First-principles data

* rhombohedral Bi2Se3, +2% biaxial strain in the (0001) plane, other dimensions held: GFN1-xTB (tight binding) energy relative to the unstrained structure 6.855 meV per atom, mean in-plane stress σ∥ (positive = tensile) 2.016 GPa
* SrMgF4 (Cmc21), -2% biaxial strain in the (001) plane: CHGNet 0.3.0 (machine-learned potential) energy relative to the unstrained structure 3.169 meV per atom, mean in-plane stress σ∥ (positive = tensile) -1.883 GPa